{"compound": "TiAl₃", "space_group": "I4/mmm, tetragonal", "system": "Cl hopping between interstitial positions, at the highest saddle for diffusion within the (001) plane, Cl next to 5 Al and 2 Ti, host Al displaced off the lattice sites", "method": "r2SCAN", "closest Cl-Al contact [angstrom]": 2.15, "closest Cl-Ti contact [angstrom]": 2.44, "Cl–vacancy distance (vacancy on the nearest ideal Al site) [angstrom]": 1.45, "jump length of Cl [angstrom]": 1.69}
{"compound": "Cl at the asymmetric 35.4° grain boundary (1 -4 1)/(-11 -4 5) (Σ27) in L12 Al3Sc", "system": "lowest arrangement found, 1.88 solute atoms per nm²", "method": "r2SCAN", "remark": "the solute changed the boundary's structure; a lower structure may exist", "min. Cl-Al interatomic distance, d_min [angstrom]": 2.27, "mean Voronoi volume of the chlorine solutes [Å3]": 22.3}